DFT results

BaAt3 in P21/m, No. 11 was studied in r2SCAN+rVV10, where its Vzz(Ba) equals 1.95 ×10²¹ V/m², its asymmetry parameter of the electric field gradient at Ba equals 0.79, its magnitude of e²qQ/h at the Ba site equals 11.1 MHz and its highest Ba NQR frequency equals 6.13 MHz.